First-principles data

Formula & Space group & Functional & Remark & Result \\
\hline
rubidium potassium nickel fluoride Rb2KNiF6 & I4/mmm & r²SCAN+U & - & average atomic basin volume of rubidium from Bader analysis 25.9 Å³; average atomic basin volume of potassium from Bader analysis 17.0 Å³; average atomic basin volume of nickel from Bader analysis 6.9 Å³; average atomic basin volume of fluorine from Bader analysis 15.0 Å³ \\
WMoPt2 & Pmm2 & r2SCAN & metallic, and in good metals electrons carry most of the heat & electronic contribution to the thermal conductivity at 300 K (Wiedemann–Franz law) 41 W/(m K); bulk/shear modulus ratio 2.00; longitudinal sound velocity vL 5.31 km s⁻¹; transverse speed of sound 2.91 km s⁻¹; Debye velocity 3.24 km s⁻¹; Debye temperature 390 K; minimum lattice thermal conductivity 1.0 W/(m K) \\
intermetallic CoNi2Pt & I4/mmm & r2SCAN & - & DOS(EF) 1.05 per eV per atom \\
rubidium lead magnesium fluoride Rb4PbMg3F12 & Im-3m & r2SCAN & - & electron effective mass m* 1.90 m0 \\
CrB-type ThPt & - & r2SCAN & - & bulk modulus K 130 GPa \\
lanthanum gold oxide LaAu2O4 & I41/a & r2SCAN & - & electron DOS mass mde 8.9 m0; conduction band effective density of states Nc at 300 K 6.7e+20 per cm³; energy separation to the next conduction band of the same spin 0.15 eV; effective mass of holes 8.6 m0; m*_DOS,h 11 m0; effective DOS Nv (T = 300 K) 9.4e+20 per cm³ \\
O & P42/mnm & HSE06 & - & largest unsigned sphere-projected magnetic moment among oxygen sites 0.56 μB \\
(NH4)3Ga2(PO4)3 & C2/c & r2SCAN & - & heat of formation -1.5 eV per atom \\
Rb2PdICl3 & Amm2 & r²SCAN+rVV10 shifted to the HSE06 gap & - & calculated absorption edge offset above Eg 0.76 eV; direct absorption edge (α = 10 μm⁻¹) 3.37 eV; direct absorption coefficient at 589 nm 0.00 per μm; ideal solar cell efficiency η (thickness L = 0.5 μm, direct absorption) 4.0 % \\
lithium thallium indium iodide LiTlIn2I4 & P2/m & r²SCAN+rVV10 shifted to the HSE06 gap & - & calculated absorption edge offset above Eg 0.38 eV; direct absorption edge (α = 10 μm⁻¹) 2.89 eV; direct absorption coefficient at 589 nm 1.4 per μm; ideal solar cell efficiency η (thickness L = 0.5 μm, direct absorption) 18.7 % \\
intermetallic Sc2ZrRh3 & Cmmm & r2SCAN & - & unscreened Drude plasma energy 5.07 eV; minimum Drude plasma frequency over polarization directions 4.58 eV; lowest plasmon energy 11.23 eV; plasmonic quality factor −ε1/ε2 at 633 nm 0.25; solar absorptance of an opaque sample 44 %; fraction of daylight transmitted by a 10-nm-thick film 42 % \\
iridium indium silicide Ir2InSi & P2/m & r2SCAN & - & average interband ε₂ between 800 and 2500 nm 13 \\